First-principles data

- Sc17Ti4Ta4C21 (P-1): r2SCAN decomposition energy ΔEd (compound minus competing phases) 23 meV/atom, density of states at the Fermi energy 0.21 per eV per atom
- SrMgSi (Pnma): r2SCAN modulus of rigidity 36 GPa, Young modulus 85 GPa
- Sc8ThSi2S9 (C2/m): r2SCAN atomic volume 21 Å3/atom
- Sr3Al2N4 (Pnna): r2SCAN atomic volume 16 Å3/atom